[DFT (PBEsol)] wurtzite Al0.67Sc0.33N with 2.08% Ca and 2.08% Si on the cation sublattice, stress-free, Al30Sc16SiCaN48 SQS supercell, one configuration: c-axis longitudinal speed of sound under open-circuit conditions = 8.46 km s⁻¹